DFT results

compound	space group	system	method	remark	result
Co7Fe3	C2/m, #12	-	r²SCAN	-	Fermi velocity (RMS average) 5.58 10⁵ m/s; ω_p,a 7.03 eV; ħω_p,b 7.05 eV; plasma frequency ω_p along c 7.28 eV
(101)-oriented Hf3BN2 surface	Immm, #71	-	RPA, on RPBE's structures	-	CO adsorption energy (RPA) -1.94 eV
Ce2Ni2Rh4B	I4/mmm	(001) surface	the study of adsorption in HSE06+D4 (starting from r2SCAN's structures)	-	E_ads(N) from HSE06+D4 -0.33 eV; E_ads(O) from HSE06+D4 -1.28 eV; HSE06+D4 adsorption energy difference (N minus O) 0.946 eV
MoHfN2	Pnma, #62	-	r²SCAN	-	bulk modulus 306 GPa
ReTi2	P-3m1, #164	-	RPBE	-	E_ads(H) from RPBE -0.84 eV
Sn3In2Ba3	Cmcm, #63	-	GGA-PBEsol	-	density 6.06 g/cm^3; signed distance to the hull of all other phases (positive above) 15 meV/atom; electronic density of states at the Fermi level N(E_F) 0.27 per eV per atom
KCuTiTe3	P21/m	-	r2SCAN+rVV10	-	total magnetic moment per atom 0.0 μB/atom
BiS2 (bismuth disulfide)	C2/m, #12	(001) surface	HSE06, as a correction to r2SCAN+rVV10	from the mean of two unlike faces	IP (HSE06, most stable facet) 5.24 eV; HSE06 electron affinity 3.62 eV